DFT results

crystal, case, method, remark, "Zr 3d5/2 binding energy (referenced to the vacuum level of the adsorbate-free surface, calibrated to one measured line) [eV]"
hydroxylated m-ZrO2(-111) at a bridging OH coverage of 4.5 nm⁻², "Zr atom (in C9H17N2Zr; bonded to 2 N and 5 C, and to 2 O of the surface) of the adsorbed product of the step O-H* + ZrCp(NMe2)3 → O-Zr(C5H5)(NMe2)2* + HNMe2, coverage 0.75 per nm²", PBEsol ΔSCF on r2SCAN+rVV10 geometries, "its lab check passed, but had no case like this; its calibration, in a metal, may not carry over; the product may have lower forms; less sure for a transition metal in a compound", 185.42